Computed values

According to OFR2, a neutral vanadium-on-titanium antisite defect (site 4 of 4) in Ti₄TaV₃Si₈ [Pmm2, #25] (periodic cell with 32 atoms) has an average DOS within approximately ±0.4 eV of the Fermi level of 0.621 states/eV per atom.

According to DFT (r2SCAN), gallium-site tin (SnGa) (next to 8 Ga and 4 Mg) in MgGa₆Al [P4/mmm, #123] (with 16.7% tin) has an average DOS within approximately ±0.4 eV of the Fermi level of 0.369 states/eV per atom.

At the DFT (LDA) level, cobalt-site zinc (ZnCo) (next to 8 Co and 4 Pd) in Co₅Pd₃ [I4/mmm, #139] (substitution level 1/20) shows an average DOS within approximately ±0.4 eV of the Fermi level of 1.207 states/eV per atom, a DOS spin polarization near EF of -65.03 %, a total spin moment per cell of 36.1 μ_B and a maximum local spin moment of 1.762 μ_B.

At the DFT (LDA) level, Pd substituting for Cu in CuAuSn [I4/mmm] (1 in 10) shows an average DOS within approximately ±0.4 eV of the Fermi level of 0.317 states/eV per atom.